formula & space group & system & method & remark & result \\
\hline
Ti$_2$MoPd & Fm$\bar{3}$m & - & r2SCAN meta-GGA & - & elastic stiffness coefficient c$_{44}$ 66.53 GPa; Poisson's ratio (Hill) 0.311; polycrystalline longitudinal sound velocity 6.017 km s⁻¹; transverse elastic wave velocity in the polycrystal 3.148 km s⁻¹; Θ$_D$ (elastic) 421.3 K \\
Fe$_2$NiPd & Cmmm & on the lattice of Fe2PtPd & HSE06 hybrid DFT & - & lowest optical phonon frequency at Γ (imaginary shown as negative) 84.36 cm-1 \\
BaPtO3 & #63 & - & DFT (PBEsol) & - & formation energy -1.55 eV per atom \\
YHfCu$_4$Al$_2$ & P$\bar{6}$m2 & - & r2SCAN meta-GGA & - & ρ$_{ph}$(300 K) in the ab plane 14.31 uOhm cm; 300 K lattice-scattering resistivity along c 80.12 uOhm cm; electron-phonon coupling strength λ 0.228; electron mean free path at 300 K 11.42 nm \\
NaLi2BrI2 & I4/mmm & at 3 GPa & r2SCAN meta-GGA & - & volumetric change -10.56 % \\
HfWCu$_4$ & F$\bar{4}$3m & - & r2SCAN meta-GGA & - & formation energy 0.14 eV per atom \\
YIr$_2$Zn & R3m & on the lattice of YCo2Zn & optB86b-vdW & - & D(E) averaged from about 0.2 eV below to about 0.2 eV above E$_F$ 0.919 states/eV per atom; average Fermi velocity 2.637 10⁵ m/s \\
Sr$_2$BeSb$_2$ & Cmc2$_1$ & - & DFT (PBEsol) & - & Θ$_D$ (elastic) 214.1 K \\
Pt$_2$AuZn$_3$ & P4/mmm & - & DFT (PBEsol) & - & D(E) averaged from about 0.2 eV below to about 0.2 eV above E$_F$ 0.262 states/eV per atom; polycrystalline shear modulus in the Voigt-Reuss-Hill approximation 51.41 GPa; Hill Young's modulus E$_H$ 140.5 GPa; elastic stiffness coefficient c$_{11}$ 266.4 GPa; elastic stiffness coefficient c$_{12}$ 121.7 GPa; elastic stiffness coefficient c$_{13}$ 153.4 GPa \\
LiAgPbF$_6$ & P312 & - & r2SCAN meta-GGA & doubtful & ε$_∞$ (isotropic average) 2.673; directionally averaged long-wavelength refractive index 1.635 \\
Ta$_2$Nb$_2$CN & P$\bar{3}$m1 & - & PET-MAD-S 1.6 (machine-learned potential) & - & lowest optical phonon frequency at Γ (imaginary shown as negative) 45.07 cm-1 \\
NaFePb$_2$O$_6$ & R3 & - & HSE06 hybrid DFT & - & net spin moment 0.30 μB/atom \\
Hf$_2$PdSi$_2$ & Immm & - & DFT (PBEsol) & - & D(E) averaged from about 0.4 eV below to about 0.4 eV above E$_F$ 0.534 states/eV per atom \\
Al$_{6}$GaInN$_{8}$ & No. 156 & - & r2SCAN meta-GGA & - & lowest optical phonon frequency at Γ (imaginary shown as negative) 64.41 cm-1; isotropic average of the lattice thermal conductivity tensor at 300 K 96.50 W/mK; κ$_{lat}$ ⊥ c at 300 K 129.7 W/mK; average κ$_L$ at 300 K (isotopically pure) 99.26 W/mK \\
LuHfNO2 & I212121 & - & r2SCAN meta-GGA & - & electron effective mass 0.51 m0 \\
NbCo$_3$S$_4$ & P$\bar{4}$3m & - & PBEsol+SOC & not the ground state & net spin moment 0.75 μB/atom \\
Cu$_2$Au & Immm & - & rMS-RPBEl & doubtful: it includes the strain energy of another functional's geometry & formation energy -0.06 eV per atom \\
PdTeSe & Pmn21 & - & DFT (PBEsol) & - & resistivity ρ at 300 K 58.1 uOhm cm \\
TaIrTiAl & F$\bar{4}$3m & - & PBEsol+DMFT & not the ground state & largest lasting magnetic moment of any d shell in the paramagnetic regime 1.390 Bohr magnetons; maximum instantaneous local moment of a d shell 2.030 Bohr magnetons \\
POBr & P4/nmm & - & rev-vdW-DF2 & - & electron effective mass 0.18 m0 \\
ZnCdSSe & Cm & -1% biaxial strain in the (001) plane & BLYP+D3(BJ) & - & strain-induced change in total energy 1.154 meV per atom; mean in-plane stress (negative in compression) -0.755 GPa \\
In$_2$MnZnF$_6$ & Fm$\bar{3}$m & +1% biaxial strain in the (110) plane & OFR2 & - & largest local spin magnetic moment μ$_{spin}$ 4.567 Bohr magnetons \\
Ag4Au2TaNbS8 & P-4m2 & -2% biaxial strain in the (001) plane & r2SCAN meta-GGA & - & strain-induced change in total energy 4.307 meV per atom; mean in-plane stress (negative in compression) -1.322 GPa \\
CdB & R-3m & - & r2SCAN meta-GGA & - & basal-plane ρλ 8.778 10⁻¹⁶ Ω m²; ρ × λ parallel to the c axis 10.18 10⁻¹⁶ Ω m² \\
Rb2TeO2F4 & I4/m & -0.8% uniaxial strain along [001] & HSE06 hybrid DFT & - & calculated minimum vertical band gap 5.334 eV \\
SnGe$_5$C$_2$ & R3m & - & GFN1-xTB (tight binding) & - & incompressibility 64 GPa \\
Na$_2$PbCdCl$_6$ & R3 & +1.5% uniaxial strain along [1-100], other dimensions held & r2SCAN meta-GGA & - & lowest optical phonon frequency at Γ (imaginary shown as negative) 61.08 cm-1; ε$_∞$ (isotropic average) 3.184; directionally averaged long-wavelength refractive index 1.784 \\
Cd$_2$SeTe & R3m & +2% uniaxial strain along [0001], other dimensions held & HSE06 hybrid DFT & - & calculated band gap 0.95 eV \\
Sr$_2$MnHgO$_2$Se$_2$ & Cm & - & r2SCAN meta-GGA & doubtful & harmonic mean of the directional hole effective masses 3.587 m0 \\
Au$_2$Bi$_2$O$_2$SSe & P4mm & - & r²SCAN+rVV10 & - & formation energy -0.61 eV per atom \\
TiNb5N6 & P-62m & - & r2SCAN meta-GGA & - & volume 10.5 Å³/atom \\
SrCaSn$_2$O$_6$ & Pmc2$_1$ & on the lattice of SrCaPb2O6 & r2SCAN meta-GGA & without LO-TO splitting & highest phonon wavenumber at q = 0 (without LO–TO splitting) 628 cm-1 \\